First-principles data

formula, space group, theory, result
hexagonal CaCu₂NaP₂, "P6₃/mmc, No. 194", r²SCAN, B0 62 GPa
NbSiO4, I41/amd, GGA-PBE, formation enthalpy -2.51 eV per atom